Hf3B2N2 (space group P63/mmc) / r²SCAN / magnetic moment per atom 0.00 μ_B/atom
WTeO6 (space group R-3) / r²SCAN / high-frequency dielectric constant ε_∞ (r2SCAN) 5.39
hexagonal PbI2(0001) [4H polytype] on a hexagonal PrBr3(10-10) substrate / r2SCAN+rVV10 / separation work 0.158 J/m² / smallest cross-interface atomic separation 3.83 Å / interface dipole (ID) -0.132 eV
junction between InAs and In0.1875Al0.8125As0.375Sb0.625, pseudomorphic on InP(001) / HSE06 + spin-orbit coupling / conduction-band offset (In0.1875Al0.8125As0.375Sb0.625 minus InAs) 1.14 eV / valence-band offset (InAs minus In0.1875Al0.8125As0.375Sb0.625) -0.123 eV / theoretical band gap of InAs 0.319 eV / theoretical band gap of In0.1875Al0.8125As0.375Sb0.625 1.33 eV
cubic AlLu (space group Pm-3m) / r²SCAN / magnetic moment per atom 0.00 μ_B/atom
film of cubic Ag3PO4(110) on cubic ZnAl2O4(110) / r2SCAN+rVV10 with HSE06 band edges / valence-band offset (Ag3PO4 minus ZnAl2O4) 0.993 eV / conduction-band offset (Ag3PO4 minus ZnAl2O4) -3.28 eV
trigonal CaIr2P2(10-10) on an orthorhombic Ag3PS4(100) substrate / r2SCAN+rVV10 / separation work 1.60 J/m² / smallest cross-interface atomic separation 2.47 Å / interface dipole (ID) -0.843 eV
trigonal Mg4Ta2O9(0001) on a hexagonal WSe2(0001) substrate / r2SCAN+rVV10 / separation work 0.430 J/m² / smallest cross-interface atomic separation 2.82 Å / interface dipole (ID) 0.00362 eV
orthorhombic HoB3 (space group Pmc2_1) / r²SCAN / modulus of rigidity (G) 137 GPa / elastic modulus 323 GPa
junction between CaxPb1−xSnO3 (x = 0.5) and NaSbO3, pseudomorphic on SrTiO3(001) / a dielectric-dependent hybrid + spin-orbit coupling (remark: this method failed a lab check: barrier for electrons) / conduction-band offset (NaSbO3 minus Ca0.5Pb0.5SnO3) -1.83 eV
hollandite titanium dioxide (space group I4/m) / r²SCAN / mass per unit volume 3.45 g/cc / atomization energy per atom 6.72 eV atom⁻¹ [measured: density = 3.46 g/cm³ (hollandite TiO2(H)); TiO2 (rutile, P42/mnm): cohesive energy = 6.63 eV per atom]
Fm-3m Co2FeAl(100) on Fm-3m LiBr(100) / r2SCAN+rVV10 / smallest cross-interface atomic separation 2.85 Å / interface dipole (ID) 0.998 eV